Computed values

Compound; Space group; System; Theory; a_iso(¹⁴N) [MHz]; Axial part b of the ¹⁴N hyperfine interaction (A∥ = a_iso + 2b) [MHz]; ¹⁴N nuclear quadrupole coupling constant [MHz]; Voronoi spin population of the atom [electrons]
wurtzite AlN; P63mc; Be on Al's site next to Ge on Al's site, charge +1, spin 1/2, about C1 symmetry, nucleus: N with 4 Al at 1.89 to 1.90 Å, 2.89 Å from the atom with the most spin; DD-PBE0 on HSE06 geometries; 3.44; 2.59; 0.22; 0.045